r²SCAN run on TiAsSeS in P-3m1 finished: volume = 23 Å³/atom
r²SCAN run on MgO: MgO with 2 B, 1 C and 1 O added, and 2 Mg removed, in charge state +1, structure 2100f3 finished: energy from the start = -3.63 eV
r2SCAN+rVV10 run on monoclinic yttrium thiophosphate (YPS4) in No. 12 finished: net moment = 0.0 μB/atom
r²SCAN run on CrB-type vanadium monoboride finished: energy of formation = -0.9 eV/atom; vs experiment: formation enthalpy = -138.49 kJ/mol (298 K)
HSE06 run on trigonal AlBe3LiO5 in No. 156 finished: calculated least direct gap = 9.13 eV
Band-to-band tunnelling model with HSE06 gap and PBE momentum matrix elements run on cubic (3C) C drift region of thickness 20 µm and dopant density 2 × 10^15 cm^-3 (remark: an upper limit) finished: log10 of the tunnelling current at breakdown = -20 A/cm²
VASP (PBEsol) run on GaP, doped with 10^15.4 cm⁻³ Mg, grown at 1000 °C with anion share 0.2 and 10^−2 bar of hydrogen, annealed at 500 °C finished: log10 of the holes per cm³ = 15.41, log10 of the solubility per cm³ = 19.09, supersaturation = -1.08 eV
band alignment in G0W0 (on r2SCAN's bands) run on baddeleyite-type niobium oxynitride (100) in No. 14 finished: ionisation energy by G0W0 at the most stable face = 7.75 eV, electron affinity by G0W0 = 5.29 eV
Our DFT code (PBEsol) run on WS2: monolayer WS2 with 3 W removed, structure 525baa finished: energy from the start = 1.18 eV
r²SCAN run on orthorhombic BiCaBa2LiI4 in No. 36 finished: density = 4.94 g/cm³, energy above competing phases = 64 meV/atom, cohesive energy = 3.32 eV/atom
optB86b-vdW run on LiGaP2S6 in P312 finished: volume = 20 Å³/atom
BEEF-vdW run on orthorhombic Sn2AuCs in No. 63, compare: mixture finished: formation energy in BEEF-vdW = -0.314 eV per atom, spread of the formation energy over BEEF-vdW's ensemble = 0.055 eV per atom, spread of the energy above the mixture of its competing phases = 27 meV per atom, share of the ensemble in which it lies below the mixture of its competing phases = 37 %
Our DFT code (PBEsol) run on Si: silicon with 1 As and 1 C added, and 3 Si removed, structure 4031ce finished: energy from the start = -0.44 eV
HSE (25% exact exchange in Si, 33% in Ge) run on 10^18.4 cm⁻³ Ga-doped silicon grown at a temperature of 850 °C finished: acceptor level = 0.0513 eV
r2SCAN (on a learned potential's structures, which DFT didn't relax again where its forces were small, with any size correction from that potential's own relaxations) run on Na2NiO2 in Immm, ion: Na, by: vacancy, directions: 1 finished: migration barrier for Na by vacancies = 0.08 eV
r²SCAN run on Li2HfN2 in P-3m1 finished: density = 7.41 g/cm³, energy above competing phases = -111 meV/atom, cohesive energy = 5.18 eV/atom